Calculated properties

| formula | space group | method | mean nearest-neighbour (NN) distance of cobalt for a coordination number of 10 [angstrom] |
|---|---|---|---|
| CoNiGeSi | Pm | PBEsol | 2.490 |